Calculated properties

PBEsol run on thortveitite-type In₂O₇Si₂ finished: enthalpy of formation = -2.3 eV/atom
SCAN run on Zn3InAlO6 in R3m (remark: doubtful: it includes the strain energy of another functional's geometry) finished: enthalpy of formation = -1.9 eV/atom
PBE+D3(BJ) run on MoNbS₈W₂ in P3m1 finished: enthalpy of formation = -1.0 eV/atom
SevenNet-0+D3(BJ) (machine-learned potential) run on ordered Cd₀.₅Zn₀.₅PtF₆ in P1̄ finished: enthalpy of formation = -1.6 eV/atom
PBE run on monoclinic Ba₂BiO₆Ta finished: enthalpy of formation = -2.5 eV/atom
PBE+U run on FeGe₂O₈Sr₃ in C2/c finished: enthalpy of formation = -2.6 eV/atom
PBE+D3 run on Mg2LiGe in F-43m (remark: doubtful: it includes the strain energy of another functional's geometry) finished: enthalpy of formation = -0.2 eV/atom
LDA run on Cl₆Na₂Ti in Fm3̄m finished: enthalpy of formation = -1.8 eV/atom
r²SCAN+rVV10 run on B₃N₂Sb in C2/m (remark: doubtful: it includes the strain energy of another functional's geometry) finished: enthalpy of formation = -0.4 eV/atom
PBEsol run on ordered GeS₀.₂₅Se₀.₂₅Te₀.₅ in P2/m (remark: doubtful: it includes the strain energy of another functional's geometry) finished: enthalpy of formation = -0.1 eV/atom
PET-OMAD-S (machine-learned potential) run on TaSi2 in P6/mmm finished: enthalpy of formation = -0.1 eV/atom; vs lab value: TaSi2 (P6222): formation enthalpy = -0.403 eV/atom (298 K)
PBE run on CdCuS₂ in R3m finished: enthalpy of formation = -0.3 eV/atom